Computed values

rev-vdW-DF2 run on one Cu atom on free-standing monolayer 1H-TaS2 with one Ta vacancy, where it lands finished: atoms-in-molecules (AIM) charge on Cu = 0.44 e, m_Hirshfeld(Cu) = 0.00 Bohr magnetons, total magnetisation = 0 Bohr magnetons, nearest-neighbour Cu–S distance = 2.17 Å, nearest-neighbour Cu–Ta distance = 3.15 Å
a mean-field microkinetic model on rev-vdW-DF2 (worse than guessing on published processes) run on thermal ALD of TiSi2 on Si-terminated C54-TiSi2(111) from Ti(C6H6)2, then SiH2Cl2, doses: 10 Pa for 2 s then 100 Pa for 10 s, with 5 s purges (remark: this model missed its lab check; the model has no sink for the precursor's carbon, so any that stays limits growth; saturation is unsure, as dense layers rebuild the surface; no growth of TiSi2, with solid SiC favoured; that may be false, as this functional puts deposition too far uphill; not yet steady) finished: net number of Si atoms deposited per unit area per cycle at 200 °C = 0.019 atoms/nm², net number of Ti atoms deposited per unit area per cycle at 200 °C = 0.0097 atoms/nm²
r2SCAN molecular dynamics run on clean (110)-oriented tungsten surface, one impact of a neutral 5 eV Cl atom, at normal incidence, aiming point 0.1 Å from the highest W atom, line of incidence 0.10 Å from surface W and 1.48 Å from W at a depth of 2.1 Å, substrate at 0 K, depths relative to the highest substrate atom, positive into the substrate (remark: one trajectory, not a mean) finished: instantaneous depth of the bombarding particle 62.2 fs into the trajectory = -2.97 Å
ωB97M-V without VV10//ωB97X-D3(BJ) run on gaseous ZrCp(NH2)2, name: diamido(cyclopentadienyl)zirconium (remark: not checked against measurements) finished: static isotropic electronic polarizability α_iso = 17.4 Å³
ωB97X-D3(BJ) run on gaseous SiCl(NH2)3 finished: net dipole moment = 2.49 D
r2SCAN+rVV10 run on a-HfO2 with an OH site density of 6.7 sites/nm², reaction HfCl4 → HfCl3* + Cl* at a full inhibitor layer of butylamine (bound by BuNH2 + OH* → C4H10N* + H2O; 4.2 per nm²), 1.19 nm² supercell (remark: not checked against measurements; one patch of a glass that a learned potential made; other bonds change too) finished: E(adsorbed products) − E(separated reactants) = -2.16 eV
rev-vdW-DF2 run on one W-for-Al substitution 5.4 Å deep in Al3Ti(110) with Al termination finished: vertical position of W above the clean surface's outermost atoms = -5.33 Å, off-center displacement of W = 0.03 Å, W–Al NN distance = 2.72 Å, W–Ti NN distance = 2.80 Å, QTAIM charge of W = -2.20 e, maximum host-atom displacement = 0.07 Å
PBEsol on HSE06 geometries run on 4H-carborundum (space group P6_3mc, #186), complex of a substitutional oxygen impurity at the carbon site and a silicon vacancy defect, 4H polytype, charge 0, spin 1, on the hexagonal site of C and the quasi-cubic site of Si, about Cs symmetry, nucleus: Si with 4 C at 1.82 to 1.92 Å, 3.67 Å from the atom with the most spin (remark: the isotropic part lacks core polarization) finished: ²⁹Si isotropic hf coupling (Axx + Ayy + Azz)/3 = 8.37 MHz, anisotropic ²⁹Si hyperfine constant b (A∥ = a + 2b) = 0.01 MHz
r2SCAN+rVV10 run on amorphous Si3N4 substrate covered with NH2 at 4.3 per nm² and NH at 4.3 per nm², etch step (*N)3Si(NH2) + HF(g) + H2O(g) → (*N)3SiF + H2O(g) + NH3(g) (HF replacing NH2, with H2O as the proton's relay), at the Si atom initially coordinated to four N atoms at 1.73, 1.73, 1.79 and 1.79 Å, breaking the 1.73 Å bond, 1.16 nm² supercell (remark: not checked against measurements; its edge-sharing tetrahedra may be unusually reactive; one patch of a glass that a learned potential made; one site of one small amorphous model; the surface is metastable, as it has a lower form) finished: relative energy of the separated products (separated reactants = 0) = -1.07 eV, E(adsorbed products) − E(separated reactants) = -2.11 eV, ΔE for desorbing both volatile reaction products = 1.04 eV
transition-state theory on rev-vdW-DF2//r2SCAN+rVV10 run on Cu (111), bare, reaction [C5H4N]* + MoO2Cl2 → Cl* + [C5H4N]MoO2Cl* at a full inhibitor layer of pyridine (bound by pyridine → C5H4N* + ½ H2; 4.7 per nm²), 1.48 nm² supercell, gas pressure 10 Pa (remark: not checked against measurements; from a constrained structure, not a true saddle; the adsorbed precursor is ionized, so this holds only at about one per cell; with estimated vibrations) finished: log10 k_fwd (k_fwd in s⁻¹, adsorbed reactant) at 400 °C = -1.1
DLPNO-CCSD(T)/CBS//B3LYP-D4 plus ωB97M-V/SMD solvation run on HF-induced Si–O scission of Si(NH2)3-OSiH3 (SiON cluster model) in water, with 3 extra explicit water molecules and 1 M etchant, via an associative route other than the lowest route identified (remark: this method missed its lab check) finished: Gibbs free energy of activation ΔG‡ at 25 °C for the greatest climb from the reactants or any previously reached minimum = 82.5 kJ mol⁻¹
r2SCAN run on interstitially dissolved carbon at the asymmetric 22° boundary between (10 -9 -1 7) and (5 -11 6 7) facing planes in hcp ruthenium, ML-potential energy ranking 42 of 101 (1 = lowest energy), solute loading 0.84 atoms per nm² (remark: the solute changed the boundary's structure) finished: d_min(C-Ru) = 1.93 Å, net atomic charge of the C solute from Bader analysis = -0.77 e, carbon solute atomic volume from Voronoi tessellation = 9.6 Å³
HSE06 on r2SCAN geometries run on non-crystalline In–Ga–Zn oxide with [In]:[Ga]:[Zn] = 5:1:3, O atom (bonded to 4 In; 3.84 Å from the defect) at interstitial H (charge +1; as a hydroxyl; nearest metals In at 2.5 Å, In at 2.7 Å, Zn at 2.8 Å, In at 2.9 Å and In at 3.0 Å) (remark: such values missed their lab check; a learned potential made the glass) finished: ¹⁷O quadrupolar coupling constant C_Q = 0.94 MHz
HSE06 run on beta-gallium sesquioxide (space group C2/m, #12), complex of a substitutional carbon impurity at the oxygen site and an oxygen vacancy defect, minimum-energy configuration at every charge state (remark: its two charges lie on unlike sites or axes; not checked against measurements) finished: (2+/0) level relative to the valence band maximum = 2.79 eV, shift per unit pressure of the (+2/0) defect level measured from the valence band edge, ET − EV = 9 meV/GPa, d[EC − ε(+2/0)]/dP = 37 meV/GPa
B3LYP-D4/C-PCM run on the first transition state in the aqueous cleavage of the Si-N bond of Si(NH2)3-N(SiH3)2 (a cluster model of silicon nitride) by water (helped by H3PO4), 3 further explicit waters, etchant at 1 mol/L, associative path; at this point: Si-O forms finished: length of the Si–N bond to the leaving group = 1.732 Å, modulus of the imaginary frequency ωi = 75 cm⁻¹, interatomic distance r(Si-O) for the developing bond = 2.400 Å, entering group–reaction centre–leaving group angle = 85 degrees
HSE06-D3(BJ) on r2SCAN+rVV10 geometries run on Se/h-BN (one atom on a free-standing monolayer with a single N vacancy), defect relaxes to a structure with nonequivalent sides, one referred to as upper, at the TS for threading through finished: total magnetization = 1 Bohr magnetons, calculated HOMO–LUMO gap at the Γ point in a periodic sheet of 71 atoms = 2.28 eV
r2SCAN+rVV10 run on methyl-terminated OSG (SiCOH) with Me/Si ≈ 0.33 (Si30C10O55H30 cell), reaction Si-O + HCl → Si-Cl + H-O of one molecule with one Si-O bond, state: product, site: one bond picked for low ETS, r = 1.65 Å, attacked Si coordination: 3 O + 1 C, leaving O coordination: 2 Si at 122° to the bond (remark: the glass is a bond-switching model) finished: Bader charge on Si at the site of attack = 3.07 e, Bader charge on the leaving O atom = -1.46 e, Bader charge on the Cl atom of the molecule = -0.76 e, partial charge (Bader) on the transferred H = 0.64 e
r2SCAN run on non-crystalline In–Ga–Zn oxide with [In]:[Ga]:[Zn] = 1:1:2, O atom (bonded to 2 In and 2 Zn at 2.01 to 2.12 Å), quenched structure 6, no defects (remark: such values missed their lab check; a learned potential made the glass) finished: ¹⁷O quadrupolar coupling constant C_Q = 2.05 MHz, electric field gradient asymmetry parameter = 0.72
optB88-vdW//rev-vdW-DF2 run on the reaction CH3O* → CH3* + O* on Al-terminated RuAl(100) (remark: the same calculation in rev-vdW-DF2 missed its lab check) finished: activation energy from the adsorbed reactant = 1.68 eV
CCSD(T)//PBE0-D3(BJ) run on gas-phase reaction dmbd → CH3C(CH2)CCH2 + CH3, dmbd: 2,3-dimethylbutadiene finished: ΔH_rxn at 298 K = 386.1 kJ mol⁻¹
HSE06 run on column-ordered wurtzite AlN with dopants occupying complete c-axis columns (Mg on 12.5% and Hf on 12.5% of all cation sites), Al36Mg6Hf6N48 periodic cell, no epitaxial constraint, relaxed lattice (remark: this method missed its lab check) finished: calculated Eg (counting any defect levels) = 4.72 eV
PBEsol ΔSCF on r2SCAN+rVV10 geometries run on hydroxylated α-Al2O3(0001) slab carrying 15.3 bridging OH groups per square nanometer of surface, C atom (bonded to 3 H and C; one of 2 alike) of intact adsorbed AlMe2(OiPr), areal coverage of 0.73 per square nanometer (remark: its lab check passed, but had no case like this) finished: C 1s core-electron binding energy (CEBE) from the adsorbate-free substrate's vacuum level on a scale anchored to one measured line = 288.95 eV
scalar-relativistic r2SCAN run on an isolated pair of neutral Mg and Sn atoms, lowest electronic state found, head-on collision, by centre-of-mass energy (remark: not checked against measurements) finished: distance of closest approach at 1 eV = 2.068 Å, distance of closest approach at 3 eV = 1.901 Å, distance of closest approach at 10 eV = 1.614 Å, distance of closest approach at 30 eV = 1.306 Å, distance of closest approach at 100 eV = 1.010 Å, distance of closest approach at 300 eV = 0.770 Å
r2SCAN run on Sc-doped polar orthorhombic ZrO2 (Pca2₁) with Sc on 6.25% of cation sites and charge-compensating vacancies on 1.56% of O sites, (111)-oriented film at -2% epitaxial strain, biaxial, one Zr30Sc2O63 special quasirandom structure, uniform switching in which polar layers become spacers and vice versa (remark: the same calculation in r2SCAN+rVV10 missed its lab check; real films switch at far lower fields) finished: theoretical intrinsic coercivity from the steepest slope of the polarization-reversal path, forward = 8.0 MV/cm, intrinsic coercive field from the maximum slope of the switching path, backward = 5.7 MV/cm
ωB97M-V/SMD//B3LYP-D4 with no outer waters run on ligand-exchange equilibrium [Ni(C2H8N2)(H2O)4]²⁺ + C2H8N2 ⇌ [Ni(C2H8N2)2(H2O)2]²⁺ + 2 H2O in water, ligand, in any protonation state: ethylenediamine (remark: this method missed its lab check; the method's mean absolute error on like measurements is 8.1 log units) finished: log10 K_assoc at T = 25 °C = 11.8, standard reaction free energy ΔG° at 25 °C = -67.5 kJ mol⁻¹
LDA run on tetragonal-phase ZrO2 with space group P42/nmc, epitaxially strained to the (111) plane of the polar phase at -1% biaxial strain, in its own lowest-energy orientation (remark: the same calculation in r2SCAN+rVV10 missed its lab check) finished: mean static relative permittivity at constant strain = 40.0, static relative permittivity perpendicular to the film plane, strain held fixed, 4-fold axis inclined about 55° to the normal = 45.7, ε_min^S (static, smallest principal value) = 20.1, intermediate principal static dielectric constant (strain-clamped) = 41.7, largest principal static relative permittivity ε^S = 58.1
LAK on r2SCAN geometries run on low-density non-crystalline InGaZnO4 (mass density 4.75 g/cm³), O atom (bonded to 2 In, 1 Ga and 1 Zn; 2.51 Å from the defect) at interstitial H (charge +1; as a hydroxyl; nearest metals Zn at 2.3 Å, Zn at 2.4 Å, In at 2.6 Å, Zn at 2.7 Å and Ga at 2.9 Å) (remark: such values missed their lab check; a learned potential made the glass) finished: ¹⁷O quadrupolar coupling constant C_Q = -2.89 MHz
LDA on r2SCAN+rVV10 geometries run on m-Hf0.5Zr0.5O2 (010) slab in vacuum (P21/c, 6 cation layers), alternating Hf/Zr planes, under -3% in-plane biaxial strain, no adsorbates (remark: not checked against measurements) finished: surface formation energy (mean of both faces, relative to the equally strained crystal) = 1.64 J/m^2, E_rel (ref. bulk m-phase, P21/c, at zero strain) = 446.6 meV per cation, total energy of the uncleaved crystal at matching strain relative to that of undeformed monoclinic bulk (space group P21/c) = 20.2 meV per cation, magnitude of the vacuum-level step across the film = 0.04 eV
HSE06 on r2SCAN+rVV10 geometries run on non-polar orthorhombic (Pbcn) HfO2 with N on 6.25% of the anion sites and compensating vacancies on 3.12% of the O sites, Hf32O58N4 periodic cell, no epitaxial constraint, relaxed lattice (remark: not checked against measurements) finished: calculated Eg (counting any defect levels) = 4.42 eV
TASK run on tetra-auricupride (CuAu) (remark: not checked against measurements; the lattice has imaginary phonons at 295 K in one or more functionals) finished: spin-summed Fermi surface area = 38.9 Å⁻², average carrier speed at the Fermi level = 13.5 ×10⁵ m/s, Fermi-level DOS per atom = 0.261 states/(eV atom)
r2SCAN run on O vacancy with 2 of its neighboring O swapped for 2 N, near the a-Al2O3/a-InGaZnO4 interface, distance from interface 1 into the amorphous Al2O3: 1.2 Å (remark: one site in one model; includes a wider rearrangement of the stack; a lower structure may be missing; not checked against measurements) finished: ΔE_pass vs. gas-phase N2 and O2 molecules, negative if exothermic, EF at the mid-gap of a-InGaZnO4 = 9.87 eV
transition-state theory on ωB97M-V//r2SCAN+rVV10 run on amorphous SiO2 with 4.1 OH per nm², reaction O-Si(OEt)3* + H2O → O-Si(OH)(OEt)2* + EtOH (co-reactant's ligand exchange; following O-H* + Si(OEt)4 → O-Si(OEt)3* + EtOH; the grafted Si is bonded to one O of the surface), 1.45 nm² cell (remark: r2SCAN+rVV10 missed its lab check on barriers; a higher saddle may lie on the way; a lower path may exist; one patch of a glass that a learned potential made) finished: log10[k(300 °C)/s⁻¹], starting from the adsorbed state = 1.3, log10[k(400 °C)/s⁻¹], starting from the adsorbed state = 2.7